DFT results

We ran r2SCAN+rVV10 on BaHfCl6 (P63/m) and found that its net magnetic moment μ is 0.00 Bohr magnetons per atom.
When P-Cu2WS4 is calculated with r2SCAN+rVV10, the net magnetic moment μ is 0.00 Bohr magnetons per atom.
When Si3Br7 (#148) is calculated with r2SCAN+D4, the net magnetic moment μ is 0.00 Bohr magnetons per atom.
When CoZn2As (#136) is calculated with r²SCAN, the net magnetic moment μ is 0.24 Bohr magnetons per atom.
When MgNiO2 (#123) is calculated with PBE, the net magnetic moment μ is 0.00 Bohr magnetons per atom.
When PdSeS (#19) is calculated with r2SCAN+rVV10, the net magnetic moment μ is 0.00 Bohr magnetons per atom.
We ran r²SCAN on LiCr5Se8 (#12) and found that its net magnetic moment μ is 1.07 Bohr magnetons per atom.
We ran PBE on anatase-type ZrO2 and found that its net magnetic moment μ is 0.00 Bohr magnetons per atom.